{"formula": "diamond cubic Si", "sg": "Fd-3m", "case": "Bi on Si's site next to interstitial N, charge +1, Cs symmetry, local vibrational mode: the 3rd highest of 3, mostly of atoms other than the defect's N", "xc": "PBEsol at r2SCAN's lattice", "ω_harm (64-site cell, 1 k-point) [cm^-1]": 538}